## RuRhPtAl3 (space group Amm2), neutral Rh-on-Pt antisite, 24-atom cell, from the pure elements
r2SCAN-L results
remark: doubtful: it includes the strain energy of another functional's geometry
formation enthalpy: -0.27 eV

## Ga4NAs3 (space group Amm2)
PBEsol results
D(E) averaged from about 0.4 eV below to about 0.4 eV above E_F: 0.152 states/eV per atom

## Ti2Pt2Pd (space group P4/mbm), Ni substituting for Pt, 1 in 12
SevenNet-l3i5 (machine-learned potential) results
substitution energy E_sub: 0.49 eV

## AuRuTi2 (space group P4/mmm)
r2SCAN results
average volume per atom: 15.7 Å³/atom

## Te2O3F2 (space group P-1), two-dimensional (2D) nanosheet, 1-layer-thick film
r2SCAN+D3(BJ) results
theoretical band gap: 4.05 eV

## Mn2MgCl6 (space group C2/m), neutral vacancy on the Mn sublattice, 36-site supercell, all Δμ = 0 relative to the elemental phases
r2SCAN results
remark: not the ground state; doubtful: it includes the strain energy of another functional's geometry
formation enthalpy: 4.37 eV

## Mg2BaSi2 (space group I4/mmm), Ba-site K, 1 out of 5
PET-OMat-S (machine-learned potential) results
substitution energy E_sub: 1.23 eV

## alpha-Na2Cr2O7 (space group P-1), S substituting for O (site 1 of 7), 1 in 28
SG4 results
theoretical largest eigenvalue gap in the neighborhood of the Fermi level: 2.004 eV
theoretical E_LUMO − E_HOMO: 2.004 eV

## Mg4Te3SO16 (space group P-43m)
r2SCAN results
crystal density: 2.178 g cm⁻³
avg. NN distance r_NN: 1.744 Å
lattice parameter a: 8.367 Å
mean separation ⟨d⟩ between sulfur and its 4 closest neighbors: 1.466 Å
mean separation ⟨d⟩ between tellurium and its 4 closest neighbors: 1.793 Å

## Ru6TaHf5 (space group Immm)
PET-MAD-S 1.6 (machine-learned potential) results
average volume per atom: 16.8 Å³/atom

## La2Cu2GeSn (space group P-6m2), (11-20) slab, 8.8 Å slab
r2SCAN+SOC results
WF: 3.49 eV

## Zn2CdO3 (space group I-4m2), (100) slab, 9.9 Å slab
PBEsol results
IP: 5.76 eV